Calculated properties

With r²SCAN, we obtain for YPd6In (P4/mmm) a Bader volume averaged over Y sites of 13.1 Å³, a Bader volume averaged over Pd sites of 17.5 Å³ and a Bader volume averaged over In sites of 14.8 Å³. With r²SCAN, we obtain for Ba2Ga2Ge (C2/m) a per-atom electron population of the occupied Ba(5p) states of 6.0, a centroid of the occupied Ba 5p PDOS (E_F = 0) of -13.98 eV, a per-atom electron population of the occupied Ga(4s) states of 1.4, a centroid of the occupied Ga 4s PDOS (E_F = 0) of -6.08 eV, a per-atom electron population of the occupied Ga(4p) states of 2.6 and a centroid of the occupied Ga 4p PDOS (E_F = 0) of -2.08 eV. Calculations on Ba3N2 (P-3m1) with r²SCAN+rVV10 yield a nearest-neighbour bond length d(Ba–N) of 2.60 Å. Calculations on Cs3LiIrO4 (C2/c) with r²SCAN yield a maximum spin moment within an atomic sphere of 1.18 Bohr magnetons, an avg. spin splitting (VBM − 1 eV to VBM) of 0.011 eV, an avg. spin splitting (CBM to CBM + 1 eV) of 0.017 eV and an energy of the lowest competing magnetic order relative to the lowest altermagnetic order of 0.5 meV per magnetic atom. Calculations on MnFeGe (Pnma) with r²SCAN yield a manganese electric field gradient (V_zz) of 3.84 ×10²¹ V/m², an EFG asymmetry parameter η at the Mn site of 0.11, a modulus of the manganese nuclear quadrupole coupling e²Qq/h of 30.6 MHz, a highest Mn NQR frequency of 9.16 MHz, an iron electric field gradient (V_zz) of -3.88 ×10²¹ V/m² and an EFG asymmetry parameter η at the Fe site of 0.35. With r²SCAN, we obtain for EuRuOsP2 (I-4m2) a nearest-neighbour bond length d(Os–P) of 2.32 Å, a nearest-neighbour bond length d(Ru–P) of 2.32 Å and a nearest-neighbour bond length d(Eu–P) of 3.25 Å. Calculations on LiAuCl4 (C2/c) with r²SCAN yield an E_above_hull of 0.0 meV per atom, a cohesion energy of 2.71 eV per atom, a ρ_calc of 3.80 g/cc and a heat of formation with spin-orbit effects included of -1.023 eV per atom. Calculations on Ti2Pd5Cu (I4/mmm) with r²SCAN yield a L* of 84, a redness (a*) of 0.00, a colour coordinate b* of 3 and a metric chroma C*_ab of 3. Calculations on Cs3Pb2I4Cl3 (Imm2) with r²SCAN+rVV10 yield a nearest-neighbour bond length d(Pb–Cl) of 2.83 Å, a nearest-neighbour bond length d(Pb–I) of 3.13 Å, a nearest-neighbour bond length d(Cs–Cl) of 3.56 Å and a nearest-neighbour bond length d(Cs–I) of 3.78 Å. With r²SCAN, we obtain for K3CmO3 (Imma) an electron effective mass of 0.57 mₑ. Calculations on V2Ru3Ga (P4/mmm) with r²SCAN yield a ħω_p (intraband, unscreened) of 4.00 eV, a smallest principal value of unscreened ħω_p of 1.37 eV, a lowest plasmon energy of 15.21 eV, a solar absorptance of an opaque sample of 40 %, a T_lum (film thickness 10 nm) of 8 % and a hyperbolic bandwidth of 0.27 eV. Calculations on Cs2Fe2O(PO4)2 (P-1) with HSE06 yield a theoretical energy band gap of 4.34 eV. Calculations on Sr2Al7Sn (P-4m2) with r²SCAN yield an optical dielectric constant (real part, 633 nm) of 2.4 and an optical dielectric constant (imaginary part, 633 nm) of 33. Calculations on Cr2Pd6Pt (Fmmm) with r²SCAN yield a Cr 3d contribution to N(E_F) in states per eV per Cr atom of 1.39, a Pd 4d contribution to N(E_F) in states per eV per Pd atom of 0.82 and a Pt 5d contribution to N(E_F) in states per eV per Pt atom of 0.97. With HSE06, we obtain for C9H16ClCuNO8 (P-1) a theoretical energy band gap of 4.25 eV. Calculations on SrEuAl3O7 (Cmm2) with r²SCAN yield a hole effective mass along the c axis of 12 mₑ and an a-axis hole mass m_h,a of 16 mₑ. With r²SCAN, we obtain for Ti3BTe (P2_1/m) a boron electric field gradient (V_zz) of 0.52 ×10²¹ V/m², an EFG asymmetry parameter η at the B site of 0.24, a modulus of the boron nuclear quadrupole coupling e²Qq/h of 0.508 MHz, a highest B NQR frequency of 0.256 MHz, a tellurium electric field gradient (V_zz) of 10.5 ×10²¹ V/m² and an EFG asymmetry parameter η at the Te site of 0.74. With r²SCAN+U+rVV10, we obtain for TlCaMnBr5 (C2/c) an occupied Br 4p band center relative to the valence band maximum of -1.45 eV. Calculations on MnNi2Cu (P4/mmm) with r²SCAN yield an on-site magnetic moment m_Mn of 3.58 Bohr magnetons, an on-site magnetic moment m_Ni of 0.72 Bohr magnetons and an on-site magnetic moment m_Cu of -0.05 Bohr magnetons. Calculations on VCrRuGa (F-43m) with r²SCAN yield a per-atom electron population of the occupied Ga(4s) states of 1.1, a centroid of the occupied Ga 4s PDOS (E_F = 0) of -7.79 eV, a per-atom electron population of the occupied Ga(4p) states of 2.5 and a centroid of the occupied Ga 4p PDOS (E_F = 0) of -3.77 eV. With r²SCAN+U shifted to the HSE06 gap, we obtain for A-site-ordered perovskite EuCu3Fe4O12 an absorption coefficient at 589 nm from direct transitions of 12 per μm and an ideal solar conversion efficiency of a 0.5 micron thick PV cell without phonon-assisted absorption of 22.6 %. With r²SCAN+rVV10, we obtain for CsBaVS4 (Pnma) an E_above_hull of 0.0 meV per atom, a cohesion energy of 4.56 eV per atom and a ρ_calc of 3.69 g/cc. Calculations on AgZn6Al2 (C2/m) with r²SCAN yield an ε_2^inter(3 eV) of 19 and an ε_2^inter(5 eV) of 3.0. With r²SCAN, we obtain for V12Sn3Sb (Pmmm) a plasma frequency ω_p of 1.14 eV, a root mean square (RMS) electron velocity on the Fermi surface of 1.10 ×10⁵ m/s, a λ × ρ_0 of 45.1 ×10⁻¹⁶ Ω m², a ħω_p,min of 1.02 eV, a Drude plasma energy (maximum over directions) of 1.30 eV and a ρλ along the most favorable axis of 36.0 ×10⁻¹⁶ Ω m².